Computed values

1. ordered Ga0.5Al0.5Sb in P-4m2, Bi-on-Sb substitution (BiSb), ordered phase of the alloy: DFT-HSE06 only stable charge state 0.00 e
2. Ge4Se3S in P-1, Te on S's site, an ordered alloy: DFT-HSE06 only stable charge state 0.00 e